Ru3Co [P63/mmc], (0001) face, 8.3 Å film by vdW-DF-C09 => electronic DOS in a window of about ±0.2 eV centered on the Fermi energy 1.181 states/eV per atom
Li3SmBi2 [P-3m1] by hybrid DFT (HSE06) => electronic DOS in a window of about ±0.2 eV centered on the Fermi energy 0.538 states/eV per atom, degree of spin polarisation around EF 47.66 %, largest local spin magnetic moment μ_spin 5.755 μ_B
Ti4CO5 [C2/m], (100) face, 12.2 Å film by DFT (LDA) => electronic DOS in a window of about ±0.2 eV centered on the Fermi energy 0.334 states/eV per atom
Ti4AuGaC2 [P-6m2], (11-20) face, 7.6 Å film by DFT (r2SCAN) => electronic DOS in a window of about ±0.2 eV centered on the Fermi energy 0.636 states/eV per atom
TaRu2In [Fm-3m], (110) face, 4.5 Å film by DFT (r2SCAN) (remark: doubtful) => electronic DOS in a window of about ±0.2 eV centered on the Fermi energy 0.870 states/eV per atom
Mo [Pm-3n] by r²SCAN+SOC => electronic DOS in a window of about ±0.2 eV centered on the Fermi energy 0.517 states/eV per atom
Ti4C2GeSn [P-6m2], (11-20) face, 7.8 Å film by TM => electronic DOS in a window of about ±0.2 eV centered on the Fermi energy 0.547 states/eV per atom
Fe4Pd4Ni5, (100)-oriented slab, about 9 Å thick (on the ordered crystal's own axes) by hybrid DFT (HSE06) (remark: doubtful: the cells may be in different spin or electronic states, so their differences needn't come from the stated change) => electronic DOS in a window of about ±0.2 eV centered on the Fermi energy 0.221 states/eV per atom, degree of spin polarisation around EF -35.96 %
Fe4Pt5Ni4 [I4/m], (101) face, 3.4 Å film by DFT (r2SCAN) => electronic DOS in a window of about ±0.2 eV centered on the Fermi energy 0.671 states/eV per atom, degree of spin polarisation around EF -51.69 %, largest local spin magnetic moment μ_spin 3.441 μ_B
VB3 [C2/m], (001) surface, 16.5 Å film by mBEEF => electronic DOS in a window of about ±0.2 eV centered on the Fermi energy 0.370 states/eV per atom
KPtF6 (potassium hexafluoroplatinate(V)), (11-20)-oriented slab, about 7 Å thick by DFT (PBEsol) (remark: doubtful: the average over energy may be far from the value at the Fermi level itself, and can even change the other way) => electronic DOS in a window of about ±0.2 eV centered on the Fermi energy 1.614 states/eV per atom
Sc4Pd2Al [R-3m], (0001) face, 14.7 Å film by DFT (PBEsol) => electronic DOS in a window of about ±0.2 eV centered on the Fermi energy 0.692 states/eV per atom